Ba5Ga2Sn [I4/mcm]
functional: r2SCAN
plasma frequency: 1.68 eV
rms Fermi velocity: 3.00 ×10⁵ m/s
resistivity times mean free path: 57.2 ×10⁻¹⁶ Ω m²
lowest plasma frequency: 0.94 eV
highest plasma frequency: 1.94 eV
resistivity times mean free path along best axis: 42.8 ×10⁻¹⁶ Ω m²

C1 Ir1 La8 Pt2 [P2/m, #10]
functional: r2SCAN
interband ε2 (0.5 eV): 61
interband ε2 (0.75 eV): 38
interband ε2 (1 eV): 32
interband ε2 (1.25 eV): 28
interband ε2 (1.5 eV): 19
interband ε2 (2 eV): 14